DFT results

- CdTeMoO6 (space group P-421m), +2% biaxial strain in the (001) plane, other dimensions held: PBE+D3(BJ) theoretical band gap 3.15 eV; vs expt.: unstrained CdTeMoO6 (tetragonal, P-421m): band gap = 3.59 eV
- SiO2 (space group P6_222), +1% [1-100] uniaxial strain: GLLB-SC (remark: doubtful) hole mass (harmonic mean over directions) 3.128 m_e
- YSc2AlN4 (space group P1), P1 order with 58% unlike pairs: GGA-PBEsol density 4.771 g/cm³, mean distance to the nearest neighbour 2.142 Å, lattice constant a 5.473 Å, lattice constant b 6.323 Å, lattice constant c 6.393 Å
- AlGaSb2 (space group Cm): GGA-PBEsol lattice constant a 14.40 Å, lattice constant b 4.345 Å, lattice constant c 15.04 Å, density 4.878 g/cm³, mean distance to the nearest neighbour 2.653 Å, β of the conventional cell 100.1 °
- Ga7P6As (space group Cm): GGA-PBEsol (remark: without LO-TO splitting) highest zone-center phonon 378 cm⁻¹
- ReSnSe4 (space group P2/m): rev-vdW-DF2 volume 23.2 Å³ per atom
- CrMo3N4 (space group P2/m): revPBE (remark: doubtful) density of states within about 0.2 eV of the Fermi level 0.526 states/eV per atom
- Cd4Mn2Se3Te3 (space group Pm): GGA-PBE formation energy -0.43 eV per atom
- Mo3WSe4Te4 (space group Imm2), +2.25% biaxial (010) strain at constant perpendicular cell length: GGA-PBE hole mass (harmonic mean over directions) 1.096 m_e
- Sn2Co3 (space group R-3m): r²SCAN density of states within about 0.2 eV of the Fermi level 0.652 states/eV per atom, spin polarisation near the Fermi level -44.42 %, largest spin moment on one atom 1.427 μB
- In2GaAlO6 (space group R3), -1.5% biaxial strain in the (0001) plane: GGA-PBEsol (remark: doubtful) hole mass (harmonic mean over directions) 1.611 m_e
- CuCs2O2 (space group I4/mmm): GGA-PBE magnetic moment 0.20 μB per atom
- In5Sb4Bi (space group R3m), +0.75% uniaxial strain along [0001]: GGA-PBEsol lattice constant a 4.635 Å, lattice constant c 57.15 Å, density 5.949 g/cm³, mean distance to the nearest neighbour 2.839 Å, shortest distance from Sb to its first shell of neighbours 2.833 Å, longest distance from Sb to its first shell of neighbours 2.838 Å
- AlNi3Fe3Sb (space group Amm2), (001) plane strained biaxially by +1.5%: GGA-PBEsol magnetic moment 0.81 μB per atom
- Hg9Co2K (space group P6/mmm), +1% [1-100] uniaxial strain: GGA-PBE volume 25.2 Å³ per atom
- Cd2SSe (space group Pmc2_1): GGA-PBEsol energy relative to the Cm order -2.545 meV/atom